crystal	space group	theory	result
Na2B2Se7	C2/c, No. 15	r2SCAN+SOC	magnitude of the valence-band spin splitting 0.00 meV; valence-band spin-splitting coefficient α 0.00 eV Å; conduction-band spin splitting Δc 0.00 meV; conduction band spin splitting parameter αc 0.00 eV Å
CuPS3	C2/m, No. 12	r2SCAN+SOC	magnitude of the valence-band spin splitting 0.00 meV; valence-band spin-splitting coefficient α 0.00 eV Å; conduction-band spin splitting Δc 0.00 meV; conduction band spin splitting parameter αc 0.00 eV Å
Ba6Y2Ti4O17	P63/mmc	r2SCAN+SOC	magnitude of the valence-band spin splitting 0.00 meV; valence-band spin-splitting coefficient α 0.00 eV Å; conduction-band spin splitting Δc 0.00 meV; conduction band spin splitting parameter αc 0.00 eV Å
BiGaTeO6	P312	r2SCAN+SOC	magnitude of the valence-band spin splitting 2 meV; conduction-band spin splitting Δc 830 meV
Sr2InO3F	P4/nmm	r2SCAN+SOC	magnitude of the valence-band spin splitting 0.00 meV; valence-band spin-splitting coefficient α 0.00 eV Å; conduction-band spin splitting Δc 0.00 meV; conduction band spin splitting parameter αc 0.00 eV Å
Rb5IO6	C2/m, No. 12	r2SCAN+SOC	magnitude of the valence-band spin splitting 0.00 meV; valence-band spin-splitting coefficient α 0.00 eV Å; conduction-band spin splitting Δc 0.00 meV; conduction band spin splitting parameter αc 0.00 eV Å
Rh2SrO4	Pmmn, No. 59	r2SCAN+SOC	magnitude of the valence-band spin splitting 0.00 meV; valence-band spin-splitting coefficient α 0.00 eV Å; conduction-band spin splitting Δc 0.00 meV; conduction band spin splitting parameter αc 0.00 eV Å
Ca4PS2Cl	I4/mmm, No. 139	r2SCAN+SOC	magnitude of the valence-band spin splitting 0.00 meV; valence-band spin-splitting coefficient α 0.00 eV Å; conduction-band spin splitting Δc 0.00 meV; conduction band spin splitting parameter αc 0.00 eV Å
InIBr2	C2/m, No. 12	r2SCAN+SOC	magnitude of the valence-band spin splitting 0.00 meV; valence-band spin-splitting coefficient α 0.00 eV Å; conduction-band spin splitting Δc 0.00 meV; conduction band spin splitting parameter αc 0.00 eV Å
HgPbK2F6	P4mm, No. 99	r2SCAN+SOC	magnitude of the valence-band spin splitting 0.00 meV; conduction-band spin splitting Δc 9 meV; conduction band spin splitting parameter αc 0.22 eV Å
BaB2TeO6	R-3, No. 148	r2SCAN+SOC	magnitude of the valence-band spin splitting 0.00 meV; valence-band spin-splitting coefficient α 0.00 eV Å; conduction-band spin splitting Δc 0.00 meV; conduction band spin splitting parameter αc 0.00 eV Å
LiKO	Cmce, No. 64	r2SCAN+SOC	magnitude of the valence-band spin splitting 0.00 meV; valence-band spin-splitting coefficient α 0.00 eV Å; conduction-band spin splitting Δc 0.00 meV; conduction band spin splitting parameter αc 0.00 eV Å
K2Sc2TiS6	C2/m	r2SCAN+SOC	magnitude of the valence-band spin splitting 0.00 meV; valence-band spin-splitting coefficient α 0.00 eV Å; conduction-band spin splitting Δc 0.00 meV; conduction band spin splitting parameter αc 0.00 eV Å
Na2BeTe2	Ibam	r2SCAN+SOC	magnitude of the valence-band spin splitting 0.00 meV; valence-band spin-splitting coefficient α 0.00 eV Å; conduction-band spin splitting Δc 0.00 meV; conduction band spin splitting parameter αc 0.00 eV Å
Cs2YGaBr6	P21/c	r2SCAN+SOC	magnitude of the valence-band spin splitting 0.00 meV; valence-band spin-splitting coefficient α 0.00 eV Å; conduction-band spin splitting Δc 0.00 meV; conduction band spin splitting parameter αc 0.00 eV Å
MgZr(PO4)2·4H2O	P-1, No. 2	r2SCAN+SOC	magnitude of the valence-band spin splitting 0.00 meV; valence-band spin-splitting coefficient α 0.00 eV Å; conduction-band spin splitting Δc 0.00 meV; conduction band spin splitting parameter αc 0.00 eV Å